{"formula": "monoclinic Fe2CoMn3", "sg": "P2/m, no. 10", "case": "(010) in-plane biaxial strain of -1.5%", "xc": "vdW-DF2", "N(E) within ~0.4 eV of EF [states/eV per atom]": 1.220, "largest single-site spin moment (m_max) [μ_B]": 1.303}
{"formula": "triclinic C24H12Cl4N4O2S8", "sg": "P-1, no. 2", "case": "at 1.5 GPa", "xc": "r²SCAN+D3(BJ)", "N(E) within ~0.4 eV of EF [states/eV per atom]": 0.072}
{"formula": "CaCu4P2", "sg": "P42/mnm", "xc": "GGA-PBEsol", "N(E) within ~0.4 eV of EF [states/eV per atom]": 0.213}
{"formula": "orthorhombic TiRu4Al3", "sg": "Cmmm, no. 65", "xc": "GGA-PBEsol", "remark": "doubtful: it relaxed to a cell whose proportions differ from the given one's by over 8%", "N(E) within ~0.4 eV of EF [states/eV per atom]": 0.741, "energy relative to the I4/mmm ordering [meV/atom]": 2.666}
{"formula": "rhombohedral BaPb3", "sg": "R-3m, no. 166", "xc": "DFT-LDA", "N(E) within ~0.4 eV of EF [states/eV per atom]": 0.523}
{"formula": "Pd2AuTl", "sg": "P42/mmc", "case": "at 6 GPa", "xc": "WC", "N(E) within ~0.4 eV of EF [states/eV per atom]": 0.362}
{"formula": "orthorhombic Si8C2SnGe5", "sg": "Fmm2, no. 42", "case": "+1.5% shear deformation between [100] and [010]", "xc": "SOGGA11", "N(E) within ~0.4 eV of EF [states/eV per atom]": 0.170}
{"formula": "monoclinic Ti4Ga2Sn5Ge", "sg": "Cm, no. 8", "xc": "LAK", "N(E) within ~0.4 eV of EF [states/eV per atom]": 0.395}
{"formula": "orthorhombic CsCrS2", "sg": "Immm, no. 71", "case": "AFM, alternating (001) planes", "xc": "GGA-PBEsol", "N(E) within ~0.4 eV of EF [states/eV per atom]": 0.746, "largest single-site spin moment (m_max) [μ_B]": 0.346, "ΔE vs. ferromagnetic start [meV per Cr atom]": 1.50}
{"formula": "monoclinic PtPd3Ni4", "sg": "Cm, no. 8", "case": "ferromagnetically ordered", "xc": "GGA-PBEsol", "N(E) within ~0.4 eV of EF [states/eV per atom]": 1.452, "spin polarisation near the Fermi level [%]": -54.63, "largest single-site spin moment (m_max) [μ_B]": 0.844}
{"formula": "rhombohedral WTi5ZrN7", "sg": "R3m, no. 160", "xc": "r²SCAN", "N(E) within ~0.4 eV of EF [states/eV per atom]": 0.411}
{"formula": "tetragonal CrPt2Ag", "sg": "P4/mmm, no. 123", "xc": "DFT-LDA", "N(E) within ~0.4 eV of EF [states/eV per atom]": 0.747, "largest single-site spin moment (m_max) [μ_B]": 1.999}
{"formula": "trigonal NbW3S7Se", "sg": "P3m1, no. 156", "case": "at 2 GPa", "xc": "LDA+SOC", "N(E) within ~0.4 eV of EF [states/eV per atom]": 0.221}
{"formula": "Ti2V2SSe7", "sg": "P3m1", "xc": "DFT-LDA", "N(E) within ~0.4 eV of EF [states/eV per atom]": 0.546, "spin polarisation near the Fermi level [%]": -12.39, "largest single-site spin moment (m_max) [μ_B]": 0.774}
{"formula": "monoclinic Au6Si2O7", "sg": "C2/m, no. 12", "case": "lattice parameters set to Ag6Si2O7 values", "xc": "r²SCAN", "N(E) within ~0.4 eV of EF [states/eV per atom]": 0.141}
{"formula": "triclinic Ta5VRhNi", "sg": "P1, no. 1", "case": "P1 chemical order, 58% hetero-pairs", "xc": "optPBE-vdW", "N(E) within ~0.4 eV of EF [states/eV per atom]": 0.959}
{"formula": "monoclinic Ni2CuAuSe8", "sg": "C2/m, no. 12", "xc": "rev-vdW-DF2", "N(E) within ~0.4 eV of EF [states/eV per atom]": 0.507}
{"formula": "rhombohedral Cr5Al2CN2", "sg": "R-3m, no. 166", "case": "AFM, alternating (11-20) planes", "xc": "DFT-LDA", "N(E) within ~0.4 eV of EF [states/eV per atom]": 0.927, "largest single-site spin moment (m_max) [μ_B]": 1.839}
{"formula": "tetragonal Rh6CoNiAl8", "sg": "I4/mmm, no. 139", "case": "(001) in-plane biaxial strain of +1.5%", "xc": "r²SCAN", "N(E) within ~0.4 eV of EF [states/eV per atom]": 0.358, "strain energy [meV/atom]": 6.508, "direction-averaged in-plane stress σip (positive for tension) [GPa]": 5.389}
{"formula": "Ni4V2Ge5", "sg": "Ibam", "case": "+2% uniaxial strain along [100]", "xc": "HSE", "N(E) within ~0.4 eV of EF [states/eV per atom]": 0.423}
{"formula": "rhombohedral Cu5InF8", "sg": "R-3m, no. 166", "xc": "r²SCAN", "N(E) within ~0.4 eV of EF [states/eV per atom]": 0.911}
{"formula": "SbAs", "sg": "Pmma", "case": "Pmma order with 33% unlike pairs", "xc": "HSE12s", "remark": "doubtful", "N(E) within ~0.4 eV of EF [states/eV per atom]": 0.144}
{"formula": "TiNiSi-type TiPtGe", "xc": "GGA-PBEsol", "remark": "doubtful: the average over energy may be far from the value at the Fermi level itself, and can even change the other way", "N(E) within ~0.4 eV of EF [states/eV per atom]": 0.458}
{"formula": "WRu4Al3", "sg": "Cmmm", "xc": "GGA-PBEsol", "N(E) within ~0.4 eV of EF [states/eV per atom]": 0.323}
{"formula": "orthorhombic TaPtGe", "sg": "Pnma, no. 62", "xc": "r²SCAN+SOC", "N(E) within ~0.4 eV of EF [states/eV per atom]": 0.487}
{"formula": "trigonal Sc3TeS2", "sg": "P-3m1, no. 164", "xc": "optPBE-vdW", "N(E) within ~0.4 eV of EF [states/eV per atom]": 0.616}
{"formula": "In2Al4N5Sb", "sg": "P3m1", "xc": "GGA-PBEsol", "N(E) within ~0.4 eV of EF [states/eV per atom]": 0.119}
{"formula": "NiGaSi2O6", "sg": "R3", "case": "R3 order with 100% unlike pairs", "xc": "r²SCAN", "N(E) within ~0.4 eV of EF [states/eV per atom]": 0.304, "spin polarisation near the Fermi level [%]": -89.34, "largest single-site spin moment (m_max) [μ_B]": 1.082}
{"formula": "trigonal Nb10Pb7", "sg": "P-31m, no. 162", "case": "(0001) in-plane biaxial strain of -2.4%, no out-of-plane cell relaxation", "xc": "HISS", "N(E) within ~0.4 eV of EF [states/eV per atom]": 0.435, "strain energy [meV/atom]": 25.95, "direction-averaged in-plane stress σip (positive for tension) [GPa]": -9.037}
{"formula": "rhombohedral RuBi6O12", "sg": "R-3, no. 148", "xc": "WC", "N(E) within ~0.4 eV of EF [states/eV per atom]": 0.248, "spin polarisation near the Fermi level [%]": 33.31, "largest single-site spin moment (m_max) [μ_B]": 1.110}
{"formula": "orthorhombic Ba3Ag3Cd2InGe6", "sg": "F222, no. 22", "case": "+3.38% shear deformation between [010] and [100]", "xc": "DFT-LDA", "N(E) within ~0.4 eV of EF [states/eV per atom]": 0.273}
{"formula": "CrNi2", "sg": "Fmmm", "xc": "DFT-LDA", "N(E) within ~0.4 eV of EF [states/eV per atom]": 1.138, "largest single-site spin moment (m_max) [μ_B]": 0.547}